| crystal | space group | method | mean clamped-ion dielectric constant | polarization-averaged long-wavelength refractive index |
|---|---|---|---|---|
| LuRhF₆ | R-3, #148 | PBEsol | 2.779 | 1.667 |